Crystal  Space group  Theory  Formation energy per atom [eV per atom]
hexagonal Ba1 Tl2  P63/mmc, no. 194  r2SCAN+rVV10  -0.5